Calculated properties

We ran r2SCAN meta-GGA on Ti3Sn (space group Pm-3m) and found that its density of states within about 0.4 eV of the Fermi energy is 1.349 states/eV per atom.
We ran optPBE-vdW on the neutral platinum vacancy (V_{Pt}) (site 2 of 4) in GePt2Si (space group Pmc21) (supercell of 32 atoms) and found that its density of states within about 0.4 eV of the Fermi energy is 0.275 states/eV per atom.
We ran HSE06 hybrid DFT on Fe2P4Sr (space group I4/mmm) and found that its density of states within about 0.4 eV of the Fermi energy is 0.390 states/eV per atom.
We ran HSE06 hybrid DFT on Ta13Nb3 (space group Amm2) and found that its density of states within about 0.4 eV of the Fermi energy is 1.092 states/eV per atom.
When cobalt replacing platinum (Co_{Pt}) in GeInPd4Pt (space group P4/mmm) (1 of 4 replaced) is calculated with DFT (PBEsol), the density of states within about 0.4 eV of the Fermi energy is 0.526 states/eV per atom, the spin polarisation near the Fermi level is -29.38 %, the net μ_spin per cell is 1.963 μB and the maximum site-projected spin moment is 1.845 μB.
When Pt9Ti2Zr (space group P4/mmm) is calculated with DFT (PBEsol) (remark: doubtful: the average over energy may be far from the value at the Fermi level itself, and can even change the other way), the density of states within about 0.4 eV of the Fermi energy is 0.564 states/eV per atom.
We ran HSE06 hybrid DFT on neutral nickel on the aluminum site (Ni_{Al}) in AlGaNiRu (space group Pmmm) (supercell of 32 atoms) and found that its density of states within about 0.4 eV of the Fermi energy is 0.206 states/eV per atom.
When Al3CoSn2Zr3 (space group P31m) is calculated with TASK, the density of states within about 0.4 eV of the Fermi energy is 0.370 states/eV per atom, the spin polarisation near the Fermi level is -10.26 % and the maximum site-projected spin moment is 1.155 μB.
We ran DFT (PBEsol) on Al8Ga3InY4 (space group I4/mmm) and found that its density of states within about 0.4 eV of the Fermi energy is 0.341 states/eV per atom, its G_VRH is 56.78 GPa, its Hill-averaged Young's modulus is 136.6 GPa, its max. Γ phonon freq. (computed cell) is 287.9 cm⁻¹, its YGaAl2–YInAl2 mixing energy (P4/mmm endmembers as reference) is 2.988 meV/atom and its Poisson's ratio (Voigt–Reuss–Hill average) is 0.203.
When neutral antimony on the phosphorus site (Sb_{P}) in AlInPSb (space group P3m1) (supercell of 36 atoms) is calculated with LAK, the density of states within about 0.4 eV of the Fermi energy is 0.043 states/eV per atom.
When tungsten replacing scandium (W_{Sc}) in L21 Cu2GaSc (1 of 8 replaced) is calculated with BLYP, the density of states within about 0.4 eV of the Fermi energy is 0.318 states/eV per atom.
When IrMgPtTi (space group I-4m2) is calculated with vdW-DF-cx, the density of states within about 0.4 eV of the Fermi energy is 0.376 states/eV per atom.
When CsCl-type RuSi is calculated with DFT-LDA, the density of states within about 0.4 eV of the Fermi energy is 0.151 states/eV per atom.
When sulfur replacing nitrogen (S_{N}) in B2LaNRh2 (space group I4/mmm) (1 of 5 replaced) is calculated with MS-PBEl, the density of states within about 0.4 eV of the Fermi energy is 0.179 states/eV per atom.
We ran DFT (PBEsol) on neutral platinum on the silicon site (Pt_{Si}) (site 2 of 2) in LaPt4Si4Th (space group C2/m) (supercell of 30 atoms) and found that its density of states within about 0.4 eV of the Fermi energy is 0.526 states/eV per atom.
When BaCuNiP4 (space group I-4m2) is calculated with SCAN, the density of states within about 0.4 eV of the Fermi energy is 0.230 states/eV per atom.